[PET-MAD] LaPd2Ge2 (I4/mmm, #139), (103) face: transition-state energy for splitting H2 by a learned potential, which relaxed the structures = 0.17 eV, adsorption energy of whole H2 by a learned potential, which relaxed the structures = -0.07 eV, energy of H2's fragments side by side by a learned potential, which relaxed the structures = -0.10 eV
[PET-MAD] BaMg4Si3 (P4/mmm), (102) surface: transition-state energy for splitting H2 by a learned potential, which relaxed the structures = 0.42 eV, energy of H2's fragments side by side by a learned potential, which relaxed the structures = 0.17 eV
[PET-MAD] L21 Ni2ZnGe, (110) face: transition-state energy for splitting H2 by a learned potential, which relaxed the structures = -0.01 eV, adsorption energy of whole H2 by a learned potential, which relaxed the structures = -0.11 eV, energy of H2's fragments side by side by a learned potential, which relaxed the structures = -0.46 eV
[PET-MAD] NbNiGe (Pnma, #62), (210) face: transition-state energy for splitting H2 by a learned potential, which relaxed the structures = -0.20 eV, adsorption energy of whole H2 by a learned potential, which relaxed the structures = -0.39 eV, energy of H2's fragments side by side by a learned potential, which relaxed the structures = -0.85 eV
[PET-MAD] ZrTiSb (I4/mmm), (001) surface: transition-state energy for splitting H2 by a learned potential, which relaxed the structures = 0.52 eV, adsorption energy of whole H2 by a learned potential, which relaxed the structures = -0.25 eV, energy of H2's fragments side by side by a learned potential, which relaxed the structures = 0.27 eV
[PET-MAD] MoNi3Ge4 (Pm), (101) surface: transition-state energy for splitting H2 by a learned potential, which relaxed the structures = -0.19 eV, adsorption energy of whole H2 by a learned potential, which relaxed the structures = -0.46 eV, energy of H2's fragments side by side by a learned potential, which relaxed the structures = -0.52 eV
[PET-MAD] LaAlSi2 (P-3m1, #164), (01-12) face: transition-state energy for splitting H2 by a learned potential, which relaxed the structures = 0.25 eV, adsorption energy of whole H2 by a learned potential, which relaxed the structures = -0.21 eV, energy of H2's fragments side by side by a learned potential, which relaxed the structures = -0.09 eV
[PET-MAD] PtGaAl (R-3m, #166), (0001) face: transition-state energy for splitting H2 by a learned potential, which relaxed the structures = 0.81 eV, energy of H2's fragments side by side by a learned potential, which relaxed the structures = 0.44 eV